Calculated properties

Compound & Case & Functional & Remark & Electron-impact TICS at 70 eV [Å²] & Electron-impact TICS at 100 eV [Å²] & Electron-impact TICS at 200 eV [Å²] & Electron-impact TICS at 500 eV [Å²] & Electron-impact TICS at 1000 eV [Å²] \\
\hline
gaseous Ru(CO)5 & name: pentacarbonylruthenium & binary-encounter-Bethe (BEB) theory on G0W0 levels//ωB97X-D3(BJ) & not checked against measurements & 19.9 & 20.2 & 17.2 & 10.7 & 6.63 \\
gaseous Ga(SH) & name: (sulfanyl)gallium & binary-encounter-Bethe (BEB) theory on G0W0 levels//ωB97X-D3(BJ) & not checked against measurements & 8.08 & 7.56 & 5.83 & 3.50 & 2.19 \\
gaseous Si(iPr)F2 & name: difluoro(isopropyl)silicon & binary-encounter-Bethe (BEB) theory on G0W0 levels//ωB97X-D3(BJ) & not checked against measurements & 13.2 & 13.2 & 10.9 & 6.62 & 4.07 \\
gaseous Zn(OH) & name: hydroxozinc & binary-encounter-Bethe (BEB) theory on G0W0 levels//ωB97X-D3(BJ) & not checked against measurements & 5.39 & 5.48 & 4.89 & 3.33 & 2.18 \\
gaseous AlS & name: aluminium monosulfide & binary-encounter-Bethe (BEB) theory on G0W0 levels//ωB97X-D3(BJ) & not checked against measurements & 8.11 & 7.27 & 5.14 & 2.76 & 1.61 \\
gaseous SeCl(NHtBu) & name: (tert-butylamido)chloroselenium & binary-encounter-Bethe (BEB) theory on G0W0 levels//ωB97X-D3(BJ) & not checked against measurements & 21.9 & 21.0 & 16.3 & 9.39 & 5.64 \\
gaseous Ru(OMe)2 & name: dimethoxoruthenium & binary-encounter-Bethe (BEB) theory on G0W0 levels//ωB97X-D3(BJ) & not checked against measurements & 16.4 & 16.2 & 13.3 & 8.00 & 4.91 \\
gaseous AlMe2(dmae) & name: (2-dimethylaminoethoxo)dimethylaluminium & binary-encounter-Bethe (BEB) theory on G0W0 levels//ωB97X-D3(BJ) & not checked against measurements & 24.9 & 24.2 & 19.2 & 11.2 & 6.79 \\